DFT results

monoclinic HfO₂(001) sandwiched between Ti₃AlC(001) electrodes, added Nb atom (bonded to 4 O at 1.92 to 2.69 Å and 1 Al at 2.65 Å; 2.2 Å into the monoclinic HfO2(001) from the electrode's outer plane) at Nb on Hf's site (2.2 Å into the monoclinic HfO2(001) from the electrode's outer plane) in a stack by r2SCAN ΔSCF (remark: atoms' shifts narrowly missed their lab check; one small model of the interface; the stack's own moments are left out; a final state screened by an electron from the metal, up to 1 eV under the poorly screened one; the oxide's binding energies are probably too high) => difference of the Nb 3d binding energy from that of gaseous NbF5 (the solid's counted from the Fermi level, and the gas's from the vacuum level) -13.01 eV